Formula  Symmetry  Case  Theory  Remark  Result
antiparallel bilayer of MoGe2N4 in AbBcBbA AcCbCcA stacking  -  sites labeled bottom to top, uppercase for anions and lowercase for cations  r²SCAN+rVV10  not checked against measurements  total energy minus that of the AbBcBbA BaAcAaB stacking 103.62 meV per unit cell; vertical distance between the nearest atomic planes of adjacent layers 3.411 Å
gas-phase abstraction Pt(CH3)2(cod) + Br → Pt(CH2)(CH3)(cod) + HBr  -  cod: 1,5-cyclooctadiene  transition-state theory with Eckart tunneling on PW6B95-D3(BJ)//ωB97X-D3(BJ)  not checked against measurements  common logarithm of the high-pressure limiting rate coefficient in cm³ molecule⁻¹ s⁻¹ at 100 °C -13.8; common logarithm of the high-pressure limiting rate coefficient in cm³ molecule⁻¹ s⁻¹ at 200 °C -13.2; common logarithm of the high-pressure limiting rate coefficient in cm³ molecule⁻¹ s⁻¹ at 300 °C -12.9; common logarithm of the high-pressure limiting rate coefficient in cm³ molecule⁻¹ s⁻¹ at 400 °C -12.7
InP  -  Cu(In)  r²SCAN+rVV10  -  nearest-neighbour Cu–P distance, charge state -1 2.29 Å; off-center distance of the Cu dopant, charge state -1 0.02 Å; nearest-neighbour Cu–P distance, charge state -2 2.29 Å; off-center distance of the Cu dopant, charge state -2 0.03 Å
oxidation of the Al–As bond in the AlAs cluster model Al(OH)2(H2O)-AsH2 by H2O2 in aqueous solution  -  3 extra explicit H2O, [etchant] = 1 M, multistep oxidation pathway  ωB97M-V/SMD//B3LYP-D4  this method missed its lab check; includes the metal's uptake of water; the metal may hold too few waters  Gibbs energy change ΔG for forming the prereaction complex from the separated reactants at 25 °C -4.5 kJ/mol; Gibbs free energy of the first transition state (Al-O bond formation) relative to the separated reactants at 25 °C 10.2 kJ/mol; ΔG for forming the first intermediate, with the bond unbroken and a new non-water ligand on the metal, from the separate reactants at 25 °C 4.1 kJ/mol; Gibbs free energy of TS2 (2 H transfers) relative to the separated reactants at 25 °C 23.4 kJ/mol; ΔG of the second intermediate vs. separated reactants (bond intact, new ligand other than H2O on the metal, 25 °C) -3.1 kJ/mol; Gibbs free energy of TS3 relative to separated reactants, As-O formation with Al-As and O-O cleavage and H transfer, at 25 °C 51.7 kJ/mol
2H-WS2 (P63/mmc) with Cl on 1% of the S sites (3.7×10²⁰ cm⁻³)  -  bulk layered crystal, periodic array of neutral dopants, at the undoped r2SCAN+rVV10 lattice, site symmetry m, no spin-orbit coupling  TASK on r²SCAN+rVV10 geometries  not checked against measurements; another form is close in energy, and other methods may prefer it  energy of the electron valley a fraction 0.25 from K toward H, referenced to the CBM, undoped host 0.022 eV; shift on doping of the conduction valley located 0.25 of the way from K to H relative to the conduction band minimum 0.037 eV
reaction Ru(chd)(cymene)* → Ru(chd)(cyclo[C(C(CH3)2)CHCHC(CH3)CHCH])* + H* on ruthenium(0001) covered beforehand with 5.7 CO per nm²  -  1.59 nm² cell, chd: 1,3-cyclohexadiene, cymene: p-cymene  optB88-vdW//rev-vdW-DF2  the same calculation in rev-vdW-DF2 missed its lab check on clean surfaces' barriers; any barrier to entering the layer is left out  ETS − E(gas-phase reactant) -1.39 eV
a-Al2O3/a-InGaZnO4 stack  -  Al atom (bonded to 4 O at 1.72 to 1.87 Å; bonded to the added O; 3.8 Å into the amorphous Al2O3 from the interface) at interstitial O (charge 0; 2.3 Å into the amorphous Al2O3 from the interface) in a stack  HSE06 ΔSCF  atoms' shifts narrowly missed their lab check; one small model of the interface; includes a wider rearrangement of the stack; atoms move off their sites; the frozen core made Al's shifts 12% off in test molecules  Al 2p core-level shift (CLS) referenced to the same atom in the defect-free cell 0.84 eV
Be-doped wurtzite ZnO with Be on 25% of cation sites  -  (0001) film, biaxial strain ε = -2%, one Zn36Be12O48 quasirandom cell, lowest-lying unconstrained +P to −P path found, 48 f.u.  r²SCAN+rVV10  -  transition-state cell volume normalized per cation site 20.58 Å3; c/a ratio at the transition state 1.714; theoretical E_gap (at the transition state) 2.05 eV
monoclinic HfO2(001) hydroxylated to 7.6 bridging OH/nm²  -  reaction O-Zr(C5H5)(NMe2)2* + H2O → O-Zr(C5H5)(NMe2)(OH)* + HNMe2 (co-reactant's ligand exchange; following O-H* + ZrCp(NMe2)3 → O-Zr(C5H5)(NMe2)2* + HNMe2; the grafted Zr is bonded to two O and one OH of the surface), computational cell spanning 1.06 nm^2  transition-state theory on r²SCAN+rVV10  this method missed its lab check on barriers; a higher saddle may lie on the way; the barrier may be largely the molecule's release from another site  log10 of the barrier-crossing rate in s⁻¹ per vacant site from the gas phase at 200 °C and 1 Torr 3.0; log10 of the barrier-crossing rate in s⁻¹ per vacant site from the gas phase at 300 °C and 1 Torr 2.9; log10 of the barrier-crossing rate in s⁻¹ per vacant site from the gas phase at 400 °C and 1 Torr 2.8; log10 k for the surface reaction of the adsorbed reactant (k in s⁻¹, 100 °C) 1.8; log10 k for the surface reaction of the adsorbed reactant (k in s⁻¹, 200 °C) 4.1; log10 k for the surface reaction of the adsorbed reactant (k in s⁻¹, 300 °C) 5.7
Ga substituting for As near the interface of Al2O3 with As-terminated GaAs(001)  -  3.4 Å into the GaAs from interface 2, the lower As-terminated (001) face of GaAs against Al2O3, at a site bonded to 4 Ga  DFT-HSE06  one site in one model; not converged with the cell's size; this method missed its lab check  defect transition level above the valence band of GaAs for charge 0 → -1, without lattice relaxation after the transition 0.85 eV; reorganisation energy released in charge state -1 after vertical charge transition from 0 0.34 eV; defect transition level above the valence band of GaAs for charge -1 → 0, without lattice relaxation after the transition 0.22 eV; reorganisation energy released in charge state 0 after vertical charge transition from -1 0.29 eV; mass-weighted distortion ΔQ (0/-1) 3.7 amu^½ Å
a-InGaZnO4 cooled at a rate of 3 × 10¹² K/s  -  In atom (bonded to 5 O at 2.05 to 2.36 Å), pristine, quenched model 6  r²SCAN with semicore states  such values missed their lab check, which had only other elements; a learned potential made the glass  ¹¹⁵In C_Q 212 MHz
amorphous In-Ga-Zn oxide (In:Ga:Zn = 2:1:1)  -  In atom (bonded to 6 O at 2.09 to 2.39 Å), defect-free, quenched sample 8  LAK on r²SCAN geometries  such values missed their lab check, which had only other elements; a learned potential made the glass  ¹¹⁵In C_Q -214 MHz
MoN  Pnma  Li(i) migration, axes b < c < a  PBEsol on r²SCAN geometries  not checked against measurements; the perfect host can distort, which makes this less sure  migration energy along [010] 2.99 eV; upper bound on the migration barrier for three-dimensional diffusion 3.48 eV; formation energy of the highest transition state for Li migration, referenced to bulk Li 5.64 eV
non-crystalline In-Ga oxide of metal composition In:Ga = 2:1  -  O atom (bonded to 1 In and 3 Ga; to 3 Ga without the defect; 2.60 Å from the defect) at interstitial H (charge -1; as H on metal; nearest metals In at 1.9 Å, In at 1.9 Å, Ga at 2.3 Å, In at 3.2 Å and Ga at 3.3 Å)  HSE06 on r²SCAN geometries  such values missed their lab check; a learned potential made the glass; usually not the lowest form at this charge  ¹⁷O quadrupolar coupling constant C_Q 3.58 MHz
cluster of 6 Cu atoms on adsorbate-free Ge(100) in the p(2×2) buckled-dimer reconstruction  -  most stable configuration found, no reaction with the surface  rev-vdW-DF2  the same calculation in r2SCAN+rVV10 missed its lab check; an atom lies within the surface; rests on an intact structure that is metastable against reacting with the surface  E_f/atom, referenced to the bulk metal 0.59 eV; per-atom atomisation energy of the adsorbed cluster into gas-phase atoms, leaving the clean slab 3.01 eV
α-Ga2O3  R-3c  Ag(i)  DD-RSH-CAM  a lower state may be missing; less sure for a partly filled d or f shell; the host's gap may be too wide; this method missed its lab check  charge-state transition level (+3/+2) referenced to the VBM 2.20 eV; charge-state transition level (+3/+2) under the CBM 3.69 eV; charge-state transition level (+2/+1) referenced to the VBM 2.61 eV; charge-state transition level (+2/+1) under the CBM 3.28 eV